SrMn₂C₂ (space group #139) was studied in optPBE-vdW (remark: doubtful: it includes the strain energy of another functional's geometry), where its E_f equals -0.17 eV/atom.
Ge₂₃Se (space group #1) (small pair separation) was studied in DFT-PBEsol (remark: doubtful: the cells may differ in a second way, such as a distortion that only some of them made, so their differences needn't come from the stated change), where its E_int of the pair (< 0 for attraction) equals -0.560 eV.
Within HSE12s, the (11-20) surface of NaBeP (space group P-6m2) (9.1 Å film) is found to have a theoretical Eg (direct) of 1.692 eV.
The (001) facet of LaCoGe₂ (space group #63) (film 12.6 angstroms in thickness) was studied in HISS (remark: doubtful: it includes the strain energy of another functional's geometry), where its specific surface energy equals 1.31 J/m^2.
Within DFT (LDA), Pb substituting for Sn (site 5 of 7) in Ni6Sn7Bi (space group Pm) (1 in 14) (remark: doubtful: it includes the strain energy of another functional's geometry) is found to have a ΔE_sub of 0.76 eV.
The point defect P(Bi) (site 2 of 2) in La₆As₂SbBi₃ (space group #2) (1/9 substitution) was studied in r²SCAN+SOC, where its density of states within about 0.4 eV of the Fermi energy equals 0.177 states/eV per atom.
Within DFT-HSE06, the point defect Be(Pd) in PdTe₂ (space group #164) (1/9 substitution) is found to have a ΔE_sub of 1.33 eV.
Ba₂InO₃Cl (space group #129) was studied in r²SCAN+D3(BJ)+SOC, where its theoretical Eg (direct) equals 3.154 eV.
Within DFT-r2SCAN, the point defect P(Sb) (4-fold site) in BaPdZnSb₂ (space group #67) (1/12 substitution) is found to have a unit cell dimension a of 6.762 Å, a b-axis lattice constant of 6.772 Å, a unit-cell parameter c of 10.88 Å, a mean dopant-site bond length (CN = 4) of 2.507 Å and a relative variation of the volume per atom of -1.565 %.
The (010) facet of Zr₅NbC₆ (space group #12) (film 9.8 angstroms in thickness) was studied in DFT-r2SCAN, where its mean NN distance equals 2.191 Å, its separation of the film's two opposite outermost atomic planes equals 7.992 Å and its shortest interatomic distance equals 2.092 Å.
Within DFT-HSE06, the (110) facet of Ti₃Cu (space group #123) (film 8.1 angstroms in thickness) is found to have a vacuum work function of 4.09 eV.
Within MACE-MPA-0+D3(BJ) (machine-learned potential), InSiTe3 (space group C2/m) (remark: without LO-TO splitting) is found to have a highest-frequency Γ mode without LO–TO splitting of 488 cm⁻¹.
A neutral Al vacancy (site 3 of 3) in Al3B5N5P3 (space group Cm) (32-atom cell, from the pure elements) was studied in vdW-DF2 (remark: doubtful: it includes the strain energy of another functional's geometry), where its E_form equals 4.88 eV.
Li4CuNCl2 (space group Immm) was studied in r²SCAN+D3(BJ), where its volume per atom equals 15.1 Å³ per atom.
The point defect V(Cu)⁰ in ZrNi₄Cu (space group #216) (24-site supercell, all Δμ = 0 relative to the elemental phases) was studied in DFT-HSE06 (remark: doubtful: it includes the strain energy of another functional's geometry), where its E_form equals 1.88 eV.
Within DFT (LDA), the point defect V(Cl)⁰ (site 1 of 2) in Na₃LuCl₆ (space group #146) (periodic cell with 30 atoms) is found to have a total spin moment per cell of 1 μB and a highest spin moment of any atom of 0.165 μB.